AlPd3AgNi (P-6m2) | EAM (force field) | elastic constant C44 4.40 GPa | Poisson's ratio (Voigt–Reuss–Hill average) 0.440
RhCs2F6 (P-3m1) | r²SCAN | elastic constant C44 11.49 GPa | largest local spin magnetic moment μ_spin 0.654 Bohr magnetons | Poisson's ratio (Voigt–Reuss–Hill average) 0.310 | longitudinal sound velocity v_l (polycrystalline) 2.870 km/s | transverse sound velocity v_t of the polycrystalline aggregate 1.507 km/s | Debye temperature from elastic constants 189.6 K